* LaBiO2I2 (P4mm, #99): SevenNet-l3i5+D3(BJ) (machine-learned potential) (remark: without LO-TO splitting) maximum zone-center phonon frequency (no LO-TO splitting) 437 cm⁻¹
* YTiCu2 (P4/mmm, #123): vdW-DF-cx formation energy per atom -0.10 eV per atom
* MoFeIr2 (I-4m2, #119): DFT (PBEsol) theoretical bandgap 0.00 eV
* BaHfV2O8 (P-3m1, #164), +2% biaxial strain parallel to (10-10): r2SCAN meta-GGA lowest optical-branch frequency at the BZ center (negative for an imaginary mode) 20.27 cm⁻¹, one-third of the trace of the high-frequency dielectric tensor 3.572, n_avg (long-wavelength limit, mean over directions) 1.890